PBE gives rock-salt TiN (Fm-3m) a density of states within about 0.4 eV of the Fermi level of 0.418 states/eV per atom.
PBEsol predicts that a neutral iridium-on-platinum antisite defect in iridium platinum nickel silicide (Ir2PtNiSi4) (Pm) (calculated in a cell of 32 atoms) has a density of states within about 0.4 eV of the Fermi level of 0.247 states/eV per atom.
PBEsol gives a neutral interstitial oxygen atom in tantalum titanium silicide (TaTiSi2) (R-3m) (calculated in a cell of 28 atoms) a density of states within about 0.4 eV of the Fermi level of 0.532 states/eV per atom.
r²SCAN predicts that a neutral vacant palladium site in ruthenium palladium silicide (RuPdSi4) (R-3m) (calculated in a cell of 24 atoms) has a density of states within about 0.4 eV of the Fermi level of 0.336 states/eV per atom.
PBE gives 1T'-tantalum ditelluride (C2/m) a density of states within about 0.4 eV of the Fermi level of 0.375 states/eV per atom.
r²SCAN gives NaScN2I2 (P4/mbm) a density of states within about 0.4 eV of the Fermi level of 0.351 states/eV per atom.
r²SCAN predicts that Ru substituting for Fe in TiFe (Pm-3m) (1 in 16) has a density of states within about 0.4 eV of the Fermi level of 0.266 states/eV per atom.
PBE predicts that In substituting for Li in LiFe2ZnAs2 (P4mm) (1 in 4) has a density of states within about 0.4 eV of the Fermi level of 0.631 states/eV per atom.